Calculated properties

[DFT-r2SCAN] SrTiO3 [R-3c], neutral Ti vacancy, 40-atom cell: average outward breathing displacement of the defect's nearest neighbours = 0.080 Å, largest displacement of a host atom = 0.117 Å
[DFT-r2SCAN] La2ZrRh4Sb3 [P-4m2], neutral La vacancy, 30-atom cell: average outward breathing displacement of the defect's nearest neighbours = -0.011 Å, largest displacement of a host atom = 0.115 Å